Simulation summary

HSE06 run on Hf6GaBi2 (#189) finished: incompressibility = 115 GPa
EAM (force field) run on Ta8AgAu3 (#1) (remark: doubtful: it relaxed to a cell whose proportions differ from the given one's by over 8%) finished: incompressibility = 161 GPa
PET-OMAD-S+D3(BJ) (machine-learned potential) run on Al2Se2Te (#109) finished: incompressibility = 26 GPa
HSE06 run on CaInGe (#194) finished: incompressibility = 45 GPa
MACE-MPA-0 (machine-learned potential) run on La2PbO5 (#55) finished: incompressibility = 124 GPa
PET-OMAD-S (machine-learned potential) run on IrZnGa (#189) finished: incompressibility = 166 GPa
PET-OMat-S (machine-learned potential) run on FeCo5Zn2 (I4/mmm) finished: incompressibility = 163 GPa
SOGGA run on ordered HfSi0.5Ge0.5O4 (#119) finished: incompressibility = 227 GPa
r2SCAN run on Fe5Al4Si (#123) (remark: doubtful: it relaxed to a cell whose proportions differ from the given one's by over 8%) finished: incompressibility = 102 GPa
MACE-MPA-0 (machine-learned potential) run on Ni2Pd2Cu (#63) finished: incompressibility = 163 GPa
r2SCAN run on BaGa2Te4 (#66) finished: incompressibility = 23 GPa
PBEsol run on MgIrAgIn (#216) finished: incompressibility = 131 GPa
Stillinger-Weber (force field) run on Zn3CdHg2S6 (#1) finished: incompressibility = 70 GPa
PBEsol run on Hg2ZnCd3S2Se4 (#1) (remark: doubtful: it relaxed to a cell whose proportions differ from the given one's by over 8%) finished: incompressibility = 57 GPa
PET-MAD-S 1.6+D3(BJ) (machine-learned potential) run on InSbSTe2 (#6) finished: incompressibility = 33 GPa
SevenNet-0 (machine-learned potential) run on MgSc2Hf (#166) finished: incompressibility = 54 GPa
SevenNet-l3i5+D3(BJ) (machine-learned potential) run on SrPbScBiO6 (#146) finished: incompressibility = 123 GPa
PET-MAD-S 1.6 (machine-learned potential) run on MgCd2SSe2 (#44) finished: incompressibility = 52 GPa
MACE-MPA-0 (machine-learned potential) run on Na3H2I (Immm) finished: incompressibility = 14 GPa
r2SCAN run on ordered Zr0.5Ti1.5NbSb (#107) finished: incompressibility = 132 GPa
PBEsol run on Y4CTe2 (#12) finished: incompressibility = 70 GPa
PET-MAD-S 1.6 (machine-learned potential) run on VZnCd2Ga3 (C2/m) finished: incompressibility = 84 GPa
PBEsol run on NiCu2Sn4 (#166) finished: incompressibility = 91 GPa
PBEsol run on LuBiO4 (#14) finished: incompressibility = 122 GPa
PBEsol run on MgTiNi (P4/nmm) finished: incompressibility = 80 GPa
PBEsol run on YNiGa2 (#63) finished: incompressibility = 103 GPa
PBEsol run on Zn12SbAs7O24 (P1) finished: incompressibility = 28 GPa
PET-MAD-S 1.6 (machine-learned potential) run on RuPd3Si3Ge (#6) finished: incompressibility = 147 GPa
MACE-MPA-0 (machine-learned potential) run on CaYAgTe3 (#63) finished: incompressibility = 36 GPa
PBEsol run on Ta4Nb3N7 (#187) finished: incompressibility = 352 GPa
MACE-MPA-0 (machine-learned potential) run on Cd4Zn2SeS3Te2 (#8) finished: incompressibility = 41 GPa
SevenNet-l3i5 (machine-learned potential) run on BaSrZn6In (#156) finished: incompressibility = 37 GPa